- magnesium antimonate in P-31m: hybrid DFT (HSE06) mean electron mass 0.33 m_e
- Ga6Pt2Mo2Nb in Cm, on the lattice of NbMo2Pt2Al6: DFT (r2SCAN) calculated band gap 0.00 eV